First-principles data

RPBE gives Mo interface diffusion at the Ir(111) ∥ α-quartz SiO2(0001) CSL interface (O-terminated) (commensurate 13:4 interface supercell, rotated 13.9°, SiO2 strained -0.4%/-0.4%) (remark: the same calculation in r2SCAN missed its lab check; an idealized interface; metastable, as the host can rebuild around the defect) a segregation energy from its most stable site in bulk Ir (negative if bound) of -1.15 eV.

PBE0-D3(BJ)//ωB97X-D3(BJ) predicts that the reactant adduct in the vapor-phase ligand-exchange step WCl5 + Al(C2H5)3 → W(C2H5)Cl4 + Al(C2H5)2Cl (spin multiplicity 2) (remark: not checked against measurements; strong spin-orbit coupling is left out) has an enthalpy at 298 K relative to the separated reactants of -42.5 kJ/mol.

PBEsol ΔSCF on HSE06 geometries gives an added Cl atom (bonded to 2 Ga at 2.34 to 2.46 Å with an angle of 76°; 1.0 Å into the amorphous SiO2 from the interface at the Ga face (0001) of GaN) at a Ga dangling bond (backed by three N) with added Cl (charge 0; 0.1 Å into the amorphous SiO2 from the interface at the Ga face (0001) of GaN) in a stack of SiO2/GaN structure with polar interfaces (remark: atoms' shifts narrowly missed their lab check; one small model of the interface) a core-level Cl 2p3/2 binding energy (from the valence band maximum of GaN, calibrated to one measured line) of 197.46 eV.

RPBE//rev-vdW-DF2 predicts that (CH3)3CNH2* dissociation to CH3C(CH2)(CH3)NH2* and H* on the Mo(110) surface with 2.3 preadsorbed EtCp ligands per nm² (A = 1.75 nm²) (remark: the reactant is unbound in this method, so this means little) has an activation barrier from the adsorbed reactant of 1.18 eV.

ωB97M-V//ωB97X-D3(BJ) predicts that the gas-phase dissociation Y(NH2)(OEt)2⁻ → Y(NH2)(OEt) + OEt⁻ (remark: not checked against measurements) has a dissociation energy at 0 K of 3.56 eV.

PBE0-D3(BJ)/SMD//B3LYP-D4 with no outer waters predicts that the complexation of [Ti(H2O)6]³⁺ by C6H5O7³⁻ in aqueous solution, forming neutral [Ti(C6H6O7)(OH)(H2O)2] and releasing 3 H2O (ligand, in any protonation state: citrate) (remark: the same calculation in ωB97M-V/SMD missed its lab check; the method's mean absolute error on like measurements is 10.0 log units) has a log10 of the binding constant at 25 °C of 35.2.

DD-RSH-CAM gives interstitial Ag in rhombohedral Bi2Te3 (R-3m) a distance from the Ag atom to its nearest neighbour, Te (charge +1) of 2.95 Å.

ωB97X-D3(BJ) gives gaseous SiF3OCH(CH3)2 a dipole moment of 3.08 D.

r2SCAN+rVV10 predicts that the etch reaction SrF2(s) + 2 NH3(g) → Sr(NH2)2(g) + 2 HF(g) of SrF2 (bulk) (Fm-3m) has an overall reaction energy per atom removed of 8.02 eV.

harmonic transition-state theory on r2SCAN+rVV10//rev-vdW-DF2 predicts that loss of C2H5 from adsorbed Al(C2H5)3, giving Al(C2H5)2* and C2H5*, on Al-terminated Al3Ta(110) already carrying 5.0 C2H5 per nm² (A = 1.4 nm²) (remark: the same calculation in rev-vdW-DF2 missed its lab check on clean surfaces' barriers; the layer rearranges into a higher form than its reference, and a lower one may exist; no saddle, and the path may rise further; may be too fast, as any rise to the separated fragments isn't counted) has a log10 of the reaction probability per collision from the gas (300 °C, if the layer doesn't block it) of -18.6.

ωB97M-V//r2SCAN+rVV10 gives octafluorocyclobutane adsorbed on Ge(100)-(2×1), with one H on each dimer atom (undissociated, 0.78 molecules/nm²) (remark: not checked against measurements) an adsorption energy (negative if bound) of -0.34 eV.

rev-vdW-DF2 gives CH3CHI adsorbed on Ru(0001) already carrying 2.0 CH2CHCHCH2 adsorbates per square nanometre (A = 1.02 nm²) (remark: an adsorbed state may be short-lived) a shortest bond from adsorbate H to surface Ru of 2.00 Å, a shortest bond from adsorbate I to surface Ru of 2.70 Å, a longest C-H bond length within the adsorbate of 1.21 Å, a C-C bond length within the adsorbate of 1.44 Å and a C-I bond length within the adsorbate of 2.15 Å.

r2SCAN ΔSCF on r2SCAN+rVV10 geometries gives a C atom (in C4H13HfN2O; bonded to 3 H and N; one of 4 alike) of the adsorbed product of the step O-Hf(NMe2)3* + H2O → O-Hf(NMe2)2(OH)* + HNMe2 (earlier: Hf(NMe2)4 binds at O-H and loses NMe2 as HNMe2) on hydroxylated (001) face of monoclinic-phase ZrO2 bearing 7.5 bridging OH groups per square nanometer (coverage 0.93 × 10¹⁴ cm⁻²) (remark: its lab check passed, but had no case like this; the product may have lower forms) a core-level C 1s binding energy (from the vacuum level of the adsorbate-free surface, calibrated to one measured line) of 290.45 eV.

r2SCAN predicts that a Zn atom (bonded to 4 O; 2.50 Å from the defect) at interstitial H (charge +1; as a hydroxyl; nearest metals Zn at 2.5 Å, Zn at 2.5 Å, Zn at 2.6 Å, In at 2.7 Å and In at 3.2 Å) in amorphous indium gallium zinc oxide with an atomic ratio of In:Ga:Zn = 2:1:3 (remark: not checked against measurements; a learned potential made the glass; includes a lasting rearrangement of the glass; without the cell's charged background, about 0.2 eV higher per unit of positive charge; with the core hole its sign may differ) has an initial-state Zn 1s binding-energy shift (relative to its element's mean in the defect-free film) of 0.28 eV and an initial-state Zn 1s binding-energy shift (relative to the same atom without the defect) of 0.09 eV.

HSE06 ΔSCF gives an N atom (bonded to 2 Si at 1.66 to 1.69 Å with an angle of 138°; 3.5 Å from the defect's centre; 0.3 Å into the Si from the interface) at an N vacancy (charge -1; 3.2 Å into the amorphous Si2N2O from the interface) in a stack of Si2N2O on (001)-oriented Si (remark: atoms' shifts narrowly missed their lab check; one small model of the interface; includes this model's interface dipole) a core-level N 1s binding-energy shift (relative to the mean line inside the amorphous Si2N2O without the defect) of -2.57 eV.

HSE06 predicts that interstitial Hf (Hf(i)) diffusion in alpha-Al2O3 (path: the lowest for long-range travel along one line, charge +2) (remark: not checked against measurements) has a migration barrier of 2.76 eV, a migration volume (positive if pressure raises the barrier) of 0.5 Å³, a slope of the migration barrier with tensile biaxial strain in the (001) plane of -85 meV/%, a slope of the migration barrier with tensile strain under uniaxial stress along [100] (minimum over orientations) of -89 meV/% and a slope of the migration barrier with tensile strain under uniaxial stress along [100] (maximum over orientations) of 28 meV/%.

rev-vdW-DF2 predicts that the band of the antisymmetric W-C stretch of C bonded to O and three W (mixed with the skeletal bend at C bonded to O and three W; the lower in wavenumber of 2 such; one mode per cell) at the reacting site after the step Mo(CO)6 → Mo(CO)5* + CO* on pristine W(110) (simulation cell of 1.1 nm²) (remark: the product may have lower forms) has a mean length of the stretching bonds of 2.348 Å.

r2SCAN+rVV10 predicts that Hf0.5Zr0.5O2 in the monoclinic P21/c phase (epitaxially strained to the (011) plane of the polar phase at 0% biaxial strain, in its own lowest-energy orientation, single Hf16Zr16O64 SQS) has a mean bond length of O of 2.144 Å.

r2SCAN ΔSCF on r2SCAN+rVV10 geometries predicts that an Al atom (bonded to 3 Cl, and to F of the surface) of intact adsorbed AlCl3 on fluorinated monoclinic HfO2(-111), with 18.3 F per nm² (coverage 0.76 per nm²) (remark: not checked against measurements; the surface is metastable, as it has a lower form; a bond of the surface opens) has a core-level Al 2p3/2 binding-energy shift (relative to Al bonded to 3 Cl in gaseous AlCl3) of -0.48 eV, an initial-state part of the Al 2p3/2 shift (relative to Al bonded to 3 Cl in gaseous AlCl3) of 0.44 eV and a final-state (screening) part of the Al 2p3/2 shift (relative to Al bonded to 3 Cl in gaseous AlCl3) of -0.92 eV.

r2SCAN on r2SCAN+rVV10 geometries gives the reaction Si-O + H2 → Si-H + H-O of one molecule with one Si-O bond in borosilicate glass with a 4:15 molar ratio of boron to silicon (model composition Si30B8O72) (representative scissile bond of 1.63 Å, attacked Si center 4-fold coordinated by O, departing O 2-fold by Si with a bond angle of 126°) (remark: barely checked against measurements; the glass is a bond-switching model; probably about 0.2 eV too low, to judge by coupled cluster on molecules) a transition-state energy (relative to the free gas and the empty glass) of 2.72 eV and an activation barrier (from the molecule's lowest state beside the bond) of 2.69 eV.

r2SCAN gives argon interstitial at the 90° Shockley partial in cubic Si (Fd-3m, cubic) (Burgers vector 1/6⟨112⟩, line along ⟨110⟩, glide plane (111), core structure: glide set, with the double-period reconstruction, one defect per 15.4 Å of line) (remark: not checked against measurements) a transition level above the bulk valence band (+1/0, in the bulk) of 0.21 eV and a transition level above the bulk valence band (0/-1, in the bulk) of 0.75 eV.

TASK on r2SCAN geometries predicts that α-Ga2O3 (R-3c) with Ce on 1.56% of the Ga sites (6.5×10²⁰ cm⁻³) (periodic array of neutral dopants, at the undoped r2SCAN lattice, no spin-orbit coupling) (remark: not checked against measurements; dopant states pin the Fermi level, so the carrier count is an estimate) has a mean energy of the lowest minority-spin Ce f level in the conduction band (above the valence band edge) of 6.72 eV, a bottom of the lowest minority-spin Ce f level in the conduction band (above the valence band edge) of 6.55 eV, a top of the lowest minority-spin Ce f level in the conduction band (above the valence band edge) of 6.82 eV, a filling of the lowest minority-spin Ce f level in the conduction band of 0.0 % and a share on Ce of the lowest minority-spin Ce f level in the conduction band of 91 %.

ωB97M-V//ωB97X-D3(BJ) gives gaseous PtHMe(cod) (name: (1,5-cyclooctadiene)hydrido(methyl)platinum) (remark: not checked against measurements) a vertical ionization energy of 7.93 eV and an adiabatic ionization energy of 7.77 eV.

r2SCAN gives an In atom (bonded to 5 O; 3.47 Å from the defect) at an O vacancy holding one H (charge +1; as H on metal; the missing O was bonded to 3 In; nearest metals In at 2.0 Å, In at 2.3 Å, In at 3.4 Å, In at 3.6 Å and In at 3.8 Å) in indium zinc oxide (amorphous, 2 In per 1 Zn) (remark: such values missed their lab check, which had only other elements; a learned potential made the glass) a quadrupole coupling C_Q of ¹¹⁵In of -204 MHz and a field-gradient asymmetry η of 0.80.